Computed values

crystal  symmetry  functional  compression modulus [GPa]
Pb<sub>2</sub>CuS<sub>3</sub>  Immm, no. 71  HSE12  59
AlNbO4  F-43m  PET-OMat-S (machine-learned potential)  91
BaCaPd2Al4  Amm2  PBEsol  54
LiSr<sub>2</sub>NS  P4/mmm, no. 123  PBEsol+D3  63